Simulation summary

AgKSe (Pnma) by r2SCAN+rVV10 -> bulk modulus K 42 GPa
O6Pr2Ra3 (R3) by r²SCAN -> D_calc 7.46 g/cm3, E_hull (compound itself excluded from the hull) 65 meV per atom